Simulation summary

Within PET-OMat-S (machine-learned potential), VTa5C4 [#164] (remark: without LO-TO splitting) is found to have a highest Γ-point phonon frequency of 659 cm⁻¹.